A-type La2O3, iron substitutional on lanthanum, total spin moment of 4 μB in the -1 charge state and 3 μB in the -2 charge state / HISS (remark: it has rearranged away from the named sites; a lower electronic state was found; the carrier changes its orbital on the way; a real capture probably passes through an excited state; one vibration describes it poorly; other motions may carry the capture; the host also self-traps holes; such barriers missed their lab check, and real ones can be far lower) / Eb (Marcus), hole capture, q = -2 1.88 eV
anatase TiO2 (I4_1/amd, #141), nickel substitutional on titanium, total spin moment of 2 μB in the +2 charge state and 1 μB in the +1 charge state / HISS (remark: the same atoms are lower as another defect; such barriers missed their lab check, and real ones can be far lower) / Marcus activation energy for electron capture by the defect in charge state +2 0.68 eV
zinc blende ZnS (F-43m, #216), silver substitutional on zinc, total spin moment of 1 μB in the 0 charge state and 0 μB in the -1 charge state / HISS (remark: such barriers missed their lab check, and real ones can be far lower) / Eb (Marcus), hole capture, q = -1 0.15 eV
monoclinic HfO2 (P21/c), interstitial Ni, net spin 1 μB at charge +1 and 0 μB at charge 0 / r2SCAN (remark: a lower electronic state was found; other motions may carry the capture; one vibration describes it poorly; the host also self-traps holes; such barriers missed their lab check, and real ones can be far lower) / Eb (Marcus), hole capture, q = 0 0.38 eV